Formula & System & Method & Remark & Number of back bonds broken in the simulation cell \\
\hline
Si(111), with one OH on each top Si atom, after replacing 0.9 OH per nm² by F & 1.15 nm² cell & r2SCAN+rVV10 & - & 0 \\
tetragonal SrTiO3(001) with SrO termination, initially bare, after uptake of 9.9 HCl/nm² & lateral cell area of 1.21 nm² & r2SCAN+rVV10 & a rebuilt layer, which a real surface needn't reach & 33 \\
S-adsorbed ZrN(100) (θ = 2.4 S/nm², initially adsorbate-free surface) & lateral cell area of 0.84 nm² & r2SCAN+rVV10 & - & 0 \\
GaN(10-10):OH,H (one OH per top Ga, one H per top N) with 1.0 OH nm⁻² → Br & lateral cell area of 0.99 nm² & r2SCAN+rVV10 & - & 0 \\
initially bare α-Al2O3(0001), after replacing 5.1 O per nm² by S & lateral cell area of 1.37 nm² & r2SCAN+rVV10 & a rebuilt layer, which a real surface needn't reach & 4 \\
initially bare Ag(111), after adsorbing 13.9 S per nm² & 0.86 nm² cell & r2SCAN+rVV10 & a rebuilt layer, which a real surface needn't reach & 62 \\
a rearranged form of bare β-Si3N4(0001), after adsorbing 0.7 HF per nm² & 1.50 nm² cell & r2SCAN+rVV10 & - & 0 \\